Calculated properties

Pd2CoTe6 (space group P-31m) by r2SCAN+rVV10 => EFG Vzz (Co) 1.60 ×10²¹ V/m², cobalt electric field gradient (EFG) asymmetry parameter 0.00, magnitude of the Co quadrupole coupling constant 16.3 MHz, highest-frequency Co NQR line 3.49 MHz, EFG Vzz (Pd) 1.93 ×10²¹ V/m², palladium electric field gradient (EFG) asymmetry parameter 0.00
Ac2SnBr8 (space group C2/m) by r2SCAN+rVV10 => electron occupation of the 6d subshell per actinium atom 1.6, electron occupation of the 5f subshell per actinium atom 0.4, occupied Ac 5f band centre relative to the VBM -2.14 eV, electron occupation of the 5s subshell per tin atom 2.0, occupied Sn 5s band centre relative to the VBM -4.78 eV, electron occupation of the 5p subshell per tin atom 1.4